Computed values

When CaLa2N (space group R-3m) (ISPIN = 1) is calculated with r2SCAN meta-GGA, the V/N is 30.2 Å³ per atom.

We ran GGA-PBEsol on the (110) surface of AsHS2 (space group Pna21) and found that its valence band maximum below the vacuum level is 5.37 eV.

When anti-Ruddlesden–Popper Ca4As2O (ISPIN = 1) is calculated with r2SCAN meta-GGA, the ΔHf is -1.95 eV/atom.

When the (0001) surface of NaSc3Se4 (space group P63/mmc) is calculated with r2SCAN meta-GGA, the surface energy σ is 0.53 J/m2.

We ran r2SCAN+rVV10 on the (11-1) surface of Ag2HgSiTeSe3 (space group Cm) (remark: perhaps lowered by a distortion) and found that its surface energy σ is 0.39 J/m2.

When TbScS3 (space group Pnma) is calculated with r2SCAN meta-GGA (remark: 4f levels left out), the calculated bandgap energy is 2.13 eV.

We ran r2SCAN meta-GGA on OsPt4 (space group R-3m) and found that its rigidity modulus is 90 GPa and its E-modulus is 246 GPa.

We ran phonons alone in r2SCAN, at 300 K on CaPtAl (space group Pnma) and found that its electronic mean free path ℓ at T = 300 K calculated with r²SCAN is 8.2 nm.

When bazirite (barium zirconium trisilicate) is calculated with r2SCAN meta-GGA, the V/N is 14.3 Å³ per atom.

When Sr2CaSn5 (space group Cmcm) is calculated with linear response in r2SCAN, the r2SCAN electron-phonon coupling strength is 0.48.

We ran Boltzmann equation in the hybrid HSE06 on CuHg2InS4 (space group I-4) (temperature: 300) and found that its orientationally averaged κph at T = 300 K from the BTE with HSE06 force constants is 1.69 W/m-K, its smallest principal value of the HSE06 BTE lattice thermal conductivity tensor at 300 K is 1.64 W/m-K, its highest-to-lowest directional ratio of lattice thermal conductivity κl at 300 K obtained by solving the BTE with HSE06 is 1.05, its mean phonon Γ/ω (HSE06, 300 K) is 3.7 % and its off-diagonal share of the phonon thermal conductivity at 300 K calculated with HSE06 is 6.53 %.

When Ta2O5 (space group Pmmn) is calculated with r2SCAN meta-GGA, the density is 7.59 g/cm^3, the ΔE vs. competing phases is 14 meV/atom and the cohesion energy is 7.38 eV/atom. When Ta2O5 (phase not stated) is measured, the density is 8.2 g/cm³ (given as specific gravity) and the cohesive energy is 7.16 eV per atom (atomization enthalpy at 298 K, from measured heats, thermochemical cycle).

When LuZnAsO (space group P4/nmm) is calculated with r2SCAN meta-GGA, the rigidity modulus is 36 GPa and the E-modulus is 95 GPa.

When dicesium trisulfide (space group Cmc21) is calculated with HSE06+D3, the calculated lowest direct bandgap is 2.51 eV, the density is 3.74 g/cm^3 and the ΔE vs. competing phases is -45 meV/atom. Experiment gives it a density of 3.47 g/cm³.

We ran r2SCAN+rVV10 on Cs3KHg2F9 (space group P-3m1) and found that its ΔHf is -2.36 eV/atom.

When BaZnPb (space group P63/mmc) is calculated with Meep, on r2SCAN+rVV10, the polarization extinction ratio (PER) of the wire grid at 248 nm is 23.5 dB and the WGP transmission T (λ = 248 nm) is 45 %.